Computed values

reaction Al(CH3)2Cl* → Al(CH3)Cl* + CH3* on Al-terminated γ-TiAl(110) precovered with 7.3 Br per nm², A = 1.37 nm² | harmonic transition-state theory on optB88-vdW//rev-vdW-DF2 (remark: the same calculation in rev-vdW-DF2 missed its lab check on clean surfaces' barriers; the surface itself rearranges; the layer has a lower arrangement that the search missed; the barrier may be too high, as the path starts above the reactants' lowest state; may include a further rebuilding of the surface; may be too fast, as any rise to the separated fragments isn't counted) | log10 of the forward rate constant in s⁻¹ (200 °C): 1.1 | log10 of the forward rate constant in s⁻¹ (300 °C): 2.8 | log10 of the forward rate constant in s⁻¹ (400 °C): 4.1
surface reaction SiBrI2* → SiBrI* + I* over ZrSi2(021), Si-terminated, axes c < a < b | harmonic transition-state theory on RPBE//rev-vdW-DF2 (remark: no saddle, as the path falls straight to the products) | log10 of the forward rate constant in s⁻¹ (200 °C): 12.6 | log10 of the forward rate constant in s⁻¹ (300 °C): 12.6 | log10 of the forward rate constant in s⁻¹ (400 °C): 12.5 | log10 of the backward rate constant in s⁻¹ (300 °C, per site at unit coverages): 3.3